First-principles data

formula, space group, theory, reflectivity at 450 nm [%], reflectivity at 550 nm [%], reflectivity at 633 nm [%], reflectivity at 650 nm [%]
CaLa2Sn, P4/mmm, r²SCAN, 46, 50, 54, 55
Ni7Pd, P-6m2, r²SCAN, 66, 69, 71, 72
LaCo2Ru, R-3m, r²SCAN, 59, 59, 58, 58
V2PdN, R3m, r²SCAN, 62, 64, 64, 64
SrIn3, Cmcm, r²SCAN, 63, 69, 70, 70
Sc3MgPd4, R-3m, r²SCAN, 28, 42, 57, 62
Mg2Rh5GeSi2, P4/mbm, r²SCAN, 48, 53, 54, 54
Mg4AuIn, Pmmm, r²SCAN, 73, 67, 62, 62
ordered YSe0.8S0.2, I4/mmm, r²SCAN, 25, 61, 74, 75
CoPtTe4, C2/m, r2SCAN+rVV10, 54, 59, 56, 56
ZrIr2Pd, P4/mmm, r²SCAN, 60, 52, 49, 50
hexagonal GdPdAl, -, r²SCAN, 46, 50, 53, 54
TiFe4Al, F-43m, r²SCAN, 57, 58, 59, 59
SrMgZn2, P63/mmc, r²SCAN, 55, 56, 62, 62
Ti2AlSb3, P-4m2, r²SCAN, 52, 49, 51, 52
Ca3Ni2P3, Cmcm, r²SCAN, 26, 29, 32, 33
Mg3RhSn2, Immm, r²SCAN, 45, 51, 54, 54
Al6C3N2, R-3m, r²SCAN, 22, 21, 20, 20
Ca2Pd3ZnSi4, P-4m2, r²SCAN, 45, 59, 65, 67
Ni4Cu2Zn3, C2/m, r²SCAN, 51, 54, 60, 61
Sc6Si5, Ibam, r²SCAN, 51, 49, 53, 54
MgTa4Ru5, P4/mmm, r²SCAN, 54, 53, 48, 48
LaPdGe3, P2/m, r²SCAN, 50, 52, 51, 51
V3Cr3B4, Amm2, r²SCAN, 53, 54, 56, 56